Simulation summary

r2SCAN meta-GGA gives tetragonal BiAgRb$_{2}$Cl$_{6}$ in I4/m a ΔE$_{f}$ of -1.55 eV/atom.
DFT-LDA gives monoclinic In$_{4}$Y$_{2}$O$_{9}$ in Cm (remark: doubtful: it includes the strain energy of another functional's geometry) a ΔE$_{f}$ of -2.59 eV/atom.
PET-OMAD-S (machine-learned potential) gives tetragonal Sn$_{2}$AgMgSr in I$\bar{4}$m2 a ΔE$_{f}$ of -0.45 eV/atom.
r2SCAN meta-GGA predicts that monoclinic ordered Pt$_{2}$Al$_{1.5}$In$_{1.5}$ in Cm has a ΔE$_{f}$ of -0.80 eV/atom.